1. Bi2OS2 (Cmme), Si substituting for S (4-fold site), 1 in 12: r²SCAN+D4 (remark: doubtful: the moment doesn't fit the electron count, so bands are partly filled on this k-mesh) computed energy gap between occupied and unoccupied states 0.000 eV
2. In4NP3 (Pmm2), O substituting for N, 1 in 4: r2SCAN computed energy gap between occupied and unoccupied states 0.000 eV
3. Sn$_4$Zr$_2$S$_5$ClSe$_6$ (Pm), near configuration: LDA computed energy gap between occupied and unoccupied states 0.000 eV
4. K2CoF2Br2 (C2/m), Cl substituting for Br, 12.5% Cl: PBEsol computed energy gap between occupied and unoccupied states 0.000 eV
5. HgCd$_2$STe$_2$ (I$\bar{4}$m2), Sb replacing S, 1/5 substitution: PBEsol (remark: doubtful: the moment doesn't fit the electron count, so bands are partly filled on this k-mesh) computed energy gap between occupied and unoccupied states 0.000 eV
6. In$_2$NP (P3m1), neutral P vacancy defect (site 1 of 2), 32 atoms per supercell: r²SCAN+D3(BJ)-ATM+SOC computed energy gap between occupied and unoccupied states 0.000 eV
7. calcium magnesium oxide (Ca$_3$MgO$_4$) (Pmmm), neutral O vacancy defect (site 3 of 3), 32 atoms per supercell: PBE0 computed energy gap between occupied and unoccupied states 3.056 eV
8. Zr₂Pt₂AlBi (Fdd2), Au-on-Pt substitution, substituted fraction x = 1/8: HSE06 computed energy gap between occupied and unoccupied states 0.000 eV
9. Ga$_6$InP$_5$As$_2$ (R3m), neutral P vacancy defect (site 1 of 5), 42 atoms per supercell: BEEF-vdW computed energy gap between occupied and unoccupied states 0.000 eV
10. Al$_2$In$_6$P$_7$Sb (R3m): HSE06 computed energy gap between occupied and unoccupied states 0.107 eV
11. ZrHfS$_3$Te (P2/m): HSE06+D3(BJ) computed energy gap between occupied and unoccupied states 0.095 eV
12. Hg$_7$Se$_2$Te$_5$ (Cm), neutral Se vacancy defect (site 1 of 2), 42 atoms per supercell: LDA computed energy gap between occupied and unoccupied states 0.000 eV